Computed values

With hybrid DFT (HSE06), we obtain for a (11-20)-oriented FeCoNi2 surface [P-3m1] (thickness t = 7.4 Å) a largest spin moment on one atom of 3.427 μB.
Calculations on FrMnBr3 [P63/mmc] with RS-DDH (remark: not the ground state) yield a computed widest gap near the Fermi level of 4.820 eV, a computed gap between filled and empty levels of 4.820 eV and a largest spin moment on one atom of 4.657 μB.
With DFT (PBEsol), we obtain for the (11-20) surface of CoPt2Ni4 [R3m] (5.2 Å film) a computed band gap of 0.00 eV.
Calculations on a (100)-oriented ordered ZnSe0.4Te0.6 surface [Imm2] (thickness t = 6.3 Å) with hybrid DFT (HSE06) yield a surface energy of 0.31 J/m2.
Calculations on the (11-20) surface of Mg2InN [R-3m] (6.4 Å film) with optB88-vdW (remark: doubtful: it includes the strain energy of another functional's geometry) yield a surface energy of 1.27 J/m2.
With r2SCAN+D3(BJ), we obtain for Na6H2Cl3F [Cm] (remark: doubtful: it includes the strain energy of another functional's geometry) an energy of formation of -1.63 eV/atom.
With hybrid DFT (HSE06), we obtain for CaLa4Zn5 [P4/mmm] a computed band gap of 0.00 eV.
Calculations on the (010) surface of BaCaO2 [Pnma] (9.2 Å film) with r2SCAN+rVV10 yield a computed band gap of 1.59 eV.
Calculations on a neutral C interstitial in WCrCo2 [P4/mmm] (32 atoms/cell) with DFT (r2SCAN) yield a largest shift of a host atom of 0.102 Å.
With SCAN, we obtain for a neutral Zn-on-Te antisite (next to 3 Cd and 1 Zn) in MgCd3ZnTe5 [Cm] (supercell size: 30 atoms, reference: pure elements) (remark: doubtful: it includes the strain energy of another functional's geometry) a defect formation energy of 3.42 eV.
Calculations on a (111)-oriented Rb2PdF6 surface [Fm-3m] (thickness t = 19.8 Å) with sX-LDA yield an electron affinity of 4.63 eV.
Calculations on a thin (110)-oriented layer of Cs2NaTiCl6 (thickness of about 11 Å, with substitution of the outermost Cl by Br) with DFT (PBEsol) yield a mean distance to the nearest neighbour of 2.684 Å, a height between the outermost atoms of 10.88 Å and a distance from a replaced site to the nearest atom of the rest of the film of 2.464 Å.
Calculations on a Cl-on-Se substitution in ordered CdSe0.125Te0.875 [P3m1] (1 out of 4) with hybrid DFT (HSE06) yield a computed widest gap near the Fermi level of 0.894 eV and a computed gap between filled and empty levels of 0.000 eV.
Calculations on Zr2TiSnS2Se6 [P1] with HSE06+D3(BJ) yield an energy of formation of -1.21 eV/atom.
With DFT (r2SCAN), we obtain for a Sn-on-Ga substitution (6-fold site) in LaNiGa3 [I4mm] (1 out of 15) a lattice constant a of 4.309 Å, a lattice constant c of 10.26 Å, a mean distance from the doped site to its 2 nearest neighbours of 2.504 Å and a change in volume per atom of 1.687 %.
Calculations on a (11-20)-oriented Ta2W2Mo surface [R-3m] (thickness t = 9.0 Å) with DFT (r2SCAN) yield a work function of 4.75 eV.